Calculated properties

a-InGaZnO4 obtained at a quenching rate of 270 K ps⁻¹, O atom (bonded to 2 In and 2 Zn; 3.84 Å from the defect) at interstitial H (charge -1; as a hydroxyl; nearest metals Zn at 2.4 Å, Zn at 2.5 Å, Ga at 2.5 Å, Zn at 2.9 Å and Zn at 3.1 Å); DFT (r2SCAN) (remark: not checked against measurements; a learned potential made the glass; metals trap two of the electrons, and in HSE06 such forms are almost never as stable as charge +1; without the cell's charged background, about 0.2 eV higher per unit of positive charge; with the core hole its sign may differ); initial-state oxygen 1s core-electron binding energy minus its mean value in the film without defects: -0.05 eV; initial-state O 1s core-level shift (CLS) from the same atom's binding energy in the pristine structure: -0.03 eV